Simulation summary

Formula, Symmetry, System, experiment, Method, Computed energy band gap [eV]
tetragonal CdZn₃Si₄As₈, "P4̄, No. 81", -, -, r2SCANh, 1.87
tetragonal ZnCo₃S₄, "I4̄2m, No. 121", -, -, HSE06, 2.46
orthorhombic YZr₂Co₂NiSb₃, "Imm2, No. 44", -, -, HSE06, 1.19
cubic nitrogen trifluoride (NF₃), "P2₁3, No. 198", -, -, HSE06, 9.02
NaGaSnP2, R3m, -, -, HSE06, 1.18
cubic NaMgP₇, "P2₁3, No. 198", -, -, r2SCAN+rVV10, 1.38
monoclinic Mg₄Al₂Te₇, "C2, No. 5", start: r²SCAN, -, GW (G₀W₀@r2SCAN), 3.59
trigonal MoAs₂Te₂, "P3m1, No. 156", -, -, HSE06, 0.97
monoclinic magnesium antimonide (Mg₃Sb₂), "P2/m, No. 10", -, "Mg3Sb2 (hexagonal, P-3m1): band gap 0.82 eV", HSE06, 0.86
orthorhombic Lu₃TaO₇, "C222₁, No. 20", -, -, HSE06, 5.05
triclinic NaVMoO₆, "P1, No. 1", -, -, HSE06, 3.23
orthorhombic BiAsO₃, "Pna2₁, No. 33", -, -, DD-RSH-CAM with spin-orbit coupling, 4.34